DFT results

Compound & Space group & Functional & Modulus of rigidity (G) [GPa] & Young's modulus [GPa] & Poisson ratio (ν) & Mass density [g cm⁻³] & Bulk modulus −V(∂P/∂V) [GPa] & A^U \\
\hline
Zn5In & C2/m & r²SCAN & 16.4 & 44.4 & 0.36 & 7.13 & 37.6 & 10 \\
Y8PdGa2 & C2/m & r²SCAN & 23.5 & 61.6 & 0.31 & 5.31 & 54.4 & 1.6 \\
Sc2AuAl2 & P4/mbm & r²SCAN & 44.1 & 115 & 0.30 & 5.91 & 95.3 & 3.2 \\
NbVGe4 & C2/m & r²SCAN & 117 & 278 & 0.19 & 7.80 & 147 & 0.82 \\
SrCaZnP2 & Cmc21 & r²SCAN & 29.8 & 73.4 & 0.23 & 3.46 & 43.4 & 0.92 \\
V4O7F5 & P1 & r2SCAN+U & 43.8 & 92.5 & 0.06 & 3.52 & 29.9 & 1.1 \\
C8H2Cu2N12O & C2/c & r2SCAN+rVV10 & 11.4 & 29.7 & 0.31 & 2.16 & 24.6 & 2.3 \\
Mg2Ga9Al & P4/mmm & r²SCAN & 13.1 & 36.5 & 0.40 & 5.52 & 60.0 & 0.08 \\
LuRhO3 & Pnma & r²SCAN & 76.8 & 206 & 0.34 & 9.79 & 204 & 0.99 \\
Nb6PtAl & Pm-3 & r²SCAN & 85.4 & 223 & 0.31 & 9.34 & 192 & 0.32 \\
Hf3Ni4As4 & I-42m & r²SCAN & 71.4 & 182 & 0.27 & 9.43 & 135 & 0.02 \\
Y4Au3In & P4/mmm & r²SCAN & 32.3 & 85.9 & 0.33 & 9.19 & 84.2 & 0.30 \\
Ca2MnO3 & Immm & r2SCAN+U & 74.2 & 187 & 0.26 & 3.96 & 128 & 0.09 \\
LaRhGe & P21/c & r²SCAN & 24.1 & 65.7 & 0.36 & 7.95 & 79.6 & 1.2 \\
TiRhIr2 & P4/mmm & r²SCAN & 170 & 429 & 0.26 & 15.7 & 297 & 0.60 \\
Sc4Co3Au & P4/mmm & r²SCAN & 57.0 & 145 & 0.27 & 6.95 & 104 & 0.03 \\
AgAu4Zn2Al & R-3m & r²SCAN & 17.8 & 50.9 & 0.43 & 13.5 & 127 & 8.2 \\
ZnCrAsO6 & P42nm & r2SCAN+U & 92.6 & 242 & 0.31 & 5.56 & 209 & 0.87 \\
LaPtZn & P-62m & r²SCAN & 28.9 & 78.3 & 0.36 & 10.2 & 89.3 & 0.28 \\
NbTeI3 & P2/c & r2SCAN+rVV10 & 6.2 & 16.4 & 0.33 & 5.59 & 15.9 & 8.9 \\
SmPtP & P-6m2 & r²SCAN & 53.4 & 141 & 0.32 & 10.5 & 128 & 0.22 \\